When HfPd [Cmcm] is calculated with DFT-r2SCAN, the theoretical band gap is 0.0 eV.
When Ag2Cu2TiS4 [I-42m] (carriers: both) is calculated with PBEsol, with HSE06's band energies, the electron mobility from full matrix elements, along the best axis is 59 cm²/(V s), the electron mobility in the basal plane, where the crystal is tetragonal, trigonal or hexagonal is 57 cm²/(V s), the electron mobility along c, where the crystal is tetragonal, trigonal or hexagonal is 59 cm²/(V s), the weighted electron mobility, the mobility times the density-of-states mass to the power 3/2 is 18 cm²/(V s), the momentum relaxation time of electrons is 16 fs and the size of the Seebeck coefficient with 10¹⁸ electrons per cm³, by that model is 400 μV/K.
When Ti2Si2O7 [C2/m] is calculated with r2SCAN+U, the volume is 11 Å³/atom.
We ran DFT-r2SCAN on Ag2CdSiSe3S [Cm] and found that its density is 5.24 g/cm³, its energy above competing phases is 33 meV/atom and its cohesive energy is 3.22 eV/atom.
We ran DFT-HSE06 on Zn2Ge2AsP3 [C2] and found that its theoretical least direct gap is 1.94 eV, its theoretical band gap with spin-orbit coupling is 1.80 eV, its density is 4.44 g/cm³ and its energy above competing phases is 4 meV/atom.
We ran DFT-r2SCAN on Sr6In2N [P-1] and found that its volume is 35 Å³/atom.
We ran r2SCAN+rVV10 on Tl5Sb10As3S22 [P1] and found that its bulk modulus is 24 GPa.
When cubic Laves phase ZrCo2 (3 3 1) is calculated with DFT-r2SCAN, the work function is 3.9 eV.